DFT results

Within GGA-PBE, Sc2TaAsN4 (P-6m2) (on the lattice of Sc2TaSbN4) (remark: doubtful) is found to have a density of electronic states g(E) within roughly 0.2 eV on either side of the Fermi level of 0.111 states/eV per atom.
Within LDA, TaSi2C3 (P3m1, no. 156) (+1% biaxial strain in the (0001) plane) is found to have a density of electronic states g(E) within roughly 0.2 eV on either side of the Fermi level of 0.397 states/eV per atom.
Within LDA, silver palladium lead oxide (Ag2PdPbO4) (I-4m2, no. 119) is found to have a density of electronic states g(E) within roughly 0.2 eV on either side of the Fermi level of 0.420 states/eV per atom.
Within GGA-PBEsol, Cr2VAs2I2 (C2/m) (-2% biaxial strain in the (001) plane) (remark: doubtful: the run may have ended in a false, metastable or unconverged electronic or spin state) is found to have a density of electronic states g(E) within roughly 0.2 eV on either side of the Fermi level of 0.653 states/eV per atom, a spin polarization near the Fermi level of 40.44 % and a largest on-site spin moment of 2.646 Bohr magnetons.
intermetallic W2Mo5 (C2/m, no. 12) (-1.5% uniaxial strain along [001], other dimensions held) was studied in optB88-vdW, where its density of electronic states g(E) within roughly 0.2 eV on either side of the Fermi level equals 0.575 states/eV per atom.
intermetallic CoNi2Cu2 (R-3m, no. 166) (-0.5% biaxial strain in the (10-10) plane) was studied in GGA-PBEsol, where its density of electronic states g(E) within roughly 0.2 eV on either side of the Fermi level equals 0.964 states/eV per atom, its spin polarization near the Fermi level equals -63.51 %, its largest on-site spin moment equals 1.630 Bohr magnetons, its energy difference ΔE with respect to the unstrained lattice equals 0.644 meV per atom and its average in-plane stress (tensile positive) equals -1.831 GPa.
Within GGA-PBEsol, 1T-RhTe2 (P-3m1, no. 164) is found to have a density of electronic states g(E) within roughly 0.2 eV on either side of the Fermi level of 0.538 states/eV per atom.
Within rev-vdW-DF2, VGe2As (R3m) is found to have a density of electronic states g(E) within roughly 0.2 eV on either side of the Fermi level of 0.642 states/eV per atom and an average vF of 2.780 10⁵ m/s.
tungsten chromium boride (WCrB8) (C2/m, no. 12) (+3.6% biaxial strain in the (001) plane) was studied in GGA-PBE, where its density of electronic states g(E) within roughly 0.2 eV on either side of the Fermi level equals 0.137 states/eV per atom, its energy difference ΔE with respect to the unstrained lattice equals 37.70 meV per atom and its average in-plane stress (tensile positive) equals 19.73 GPa.
Within PBE+D3, Cu2FBr (Pmmn, no. 59) (remark: doubtful) is found to have a density of electronic states g(E) within roughly 0.2 eV on either side of the Fermi level of 0.116 states/eV per atom.
Nb6CoCu (Pm-3) (+1.6% uniaxial strain along [001]) was studied in GGA-PBEsol, where its density of electronic states g(E) within roughly 0.2 eV on either side of the Fermi level equals 0.960 states/eV per atom, its energy difference ΔE with respect to the unstrained lattice equals 3.956 meV per atom and its uniaxial stress (+ tensile, − compressive) equals 5.088 GPa.
HfTiS2Se2 (P2/m, no. 10) was studied in LDA (remark: doubtful), where its density of electronic states g(E) within roughly 0.2 eV on either side of the Fermi level equals 0.177 states/eV per atom.
Within LAK, hafnium molybdenum carbide (Hf5MoC4) (P-3m1, no. 164) (at 6 GPa) is found to have a density of electronic states g(E) within roughly 0.2 eV on either side of the Fermi level of 0.330 states/eV per atom.
Within revPBE, AgInAu2Sn (P3m1) is found to have a density of electronic states g(E) within roughly 0.2 eV on either side of the Fermi level of 0.356 states/eV per atom.
Within r²SCAN, intermetallic Co5Pt2Cu (P3m1, no. 156) (+0.5% biaxial strain in the (0001) plane) is found to have a density of electronic states g(E) within roughly 0.2 eV on either side of the Fermi level of 0.789 states/eV per atom, a spin polarization near the Fermi level of -63.85 % and a largest on-site spin moment of 2.067 Bohr magnetons.
fcc Tl was studied in SCAN, where its density of electronic states g(E) within roughly 0.2 eV on either side of the Fermi level equals 0.592 states/eV per atom.
GeSiBi2Cl2 (Pmm2) was studied in optB86b-vdW (remark: doubtful), where its density of electronic states g(E) within roughly 0.2 eV on either side of the Fermi level equals 0.332 states/eV per atom.
strontium zirconium ruthenium oxide (Sr2ZrRuO6) (I4/m, no. 87) (+3.6% uniaxial strain along [100]) was studied in rev-vdW-DF2, where its density of electronic states g(E) within roughly 0.2 eV on either side of the Fermi level equals 0.272 states/eV per atom, its spin polarization near the Fermi level equals -91.80 % and its largest on-site spin moment equals 1.409 Bohr magnetons.
Within GGA-PBEsol, LiMoN2 (R3m) (+1% biaxial strain in the (10-10) plane) is found to have a density of electronic states g(E) within roughly 0.2 eV on either side of the Fermi level of 0.640 states/eV per atom and an average vF of 2.933 10⁵ m/s.
ReMoS2Te2 (P-6m2, no. 187) was studied in PBE+D3(BJ), where its density of electronic states g(E) within roughly 0.2 eV on either side of the Fermi level equals 0.444 states/eV per atom.
Ta6CN2 (P312, no. 149) was studied in BLYP, where its density of electronic states g(E) within roughly 0.2 eV on either side of the Fermi level equals 0.301 states/eV per atom.
sodium nickel cobalt arsenide (Na2NiCoAs2) (P-4m2, no. 115) (-2.25% biaxial strain in the (110) plane) was studied in GGA-PBE, where its density of electronic states g(E) within roughly 0.2 eV on either side of the Fermi level equals 0.694 states/eV per atom, its spin polarization near the Fermi level equals -3.51 %, its largest on-site spin moment equals 1.067 Bohr magnetons, its energy difference ΔE with respect to the unstrained lattice equals 6.136 meV per atom and its average in-plane stress (tensile positive) equals -2.338 GPa.
AuCu3Sn4 (P-3m1) (+1.2% shear strain between [11-20] and [1-100]) was studied in PBEsol+D3(BJ), where its density of electronic states g(E) within roughly 0.2 eV on either side of the Fermi level equals 0.352 states/eV per atom.
Within GGA-PBE, calcium molybdenum oxide (CaMoO3) (Cmcm, no. 63) (-4.5% biaxial strain in the (001) plane, other dimensions held) is found to have a density of electronic states g(E) within roughly 0.2 eV on either side of the Fermi level of 0.382 states/eV per atom.
PtAuCuAl (Pmmm) (at 9 GPa) was studied in GGA-PBEsol, where its density of electronic states g(E) within roughly 0.2 eV on either side of the Fermi level equals 0.352 states/eV per atom.
Sn3C2Ge (P3m1, no. 156) was studied in TPSS, where its density of electronic states g(E) within roughly 0.2 eV on either side of the Fermi level equals 0.238 states/eV per atom.
Within PBE+D3(BJ), gold indium oxide (AuInO2) (P3m1, no. 156) is found to have a density of electronic states g(E) within roughly 0.2 eV on either side of the Fermi level of 0.521 states/eV per atom and an average vF of 1.113 10⁵ m/s.
double perovskite OsZnBa2O6 was studied in GGA-PBE, where its density of electronic states g(E) within roughly 0.2 eV on either side of the Fermi level equals 0.466 states/eV per atom, its spin polarization near the Fermi level equals 94.06 % and its largest on-site spin moment equals 1.233 Bohr magnetons.
Within r²SCAN, GeSb2Te4 (R-3m, no. 166) (-1.5% uniaxial strain along [1-100]) is found to have a density of electronic states g(E) within roughly 0.2 eV on either side of the Fermi level of 0.312 states/eV per atom.
intermetallic PtCuSn2 (Pnnm, no. 58) was studied in LDA, where its density of electronic states g(E) within roughly 0.2 eV on either side of the Fermi level equals 0.385 states/eV per atom.
Within GGA-PBE, TiMo2CN2 (P-3m1) (on the lattice of TiNb2CN2) is found to have a density of electronic states g(E) within roughly 0.2 eV on either side of the Fermi level of 0.546 states/eV per atom.
strontium calcium vanadium oxide (SrCaVO4) (I4mm, no. 107) was studied in GGA-PBE, where its density of electronic states g(E) within roughly 0.2 eV on either side of the Fermi level equals 0.298 states/eV per atom, its spin polarization near the Fermi level equals 81.75 % and its largest on-site spin moment equals 0.730 Bohr magnetons.